{"formula": "CuZnPS4", "sg": "#82", "xc": "GGA-PBE", "volume per atom [Å3/atom]": 19.5}